Simulation summary

| Crystal | Symmetry | System | Theory | Remark | Result | observed |
|---|---|---|---|---|---|---|
| CsTaO3 | Pm-3m | - | HSE06 hybrid DFT | - | mean atomic volume 13.8 Å3/atom | - |
| B4N5Sc | I-4, no. 82 | - | HSE06 hybrid DFT | - | electron effective mass 1.82 m_e | - |
| ordered In0.25Al0.75Te | P63mc, no. 186 | - | PBEsol+D3 | doubtful: it includes the strain energy of another functional's geometry | E_form -0.30 eV per atom | - |
| CO2 | P42/mnm, no. 136 | at 2 GPa | G0W0+BSE | - | binding energy Eb of the lowest-energy direct exciton 4.594 eV; n_BSE(589 nm) 1.493 | CO2 (solid, Pa-3) at ambient pressure: refractive index 1.41 (at 589 nm) |
| Zr4Ru | R-3m | - | DFT (PBEsol) | without LO-TO splitting | highest phonon wavenumber at q = 0 (without LO–TO splitting) 195 cm-1 | - |
| lanthanum cobalt germanide (LaCoGe) | P4/nmm, no. 129 | - | DFT (PBEsol) | - | magnetization M 0.12 Bohr magnetons per atom | - |
| Pb3Zn2S5 | R3m | - | rev-vdW-DF2 | - | calculated lowest direct band-gap energy E_dir 1.030 eV | - |
| intermetallic Ti3Au | P4/mmm, no. 123 | - | PBEsol+DMFT | - | largest long-lived d-shell local moment in the paramagnetic state 0.216 μ_B; largest unscreened (instantaneous) d-shell local moment 1.685 μ_B; mass enhancement factor 1.218 | - |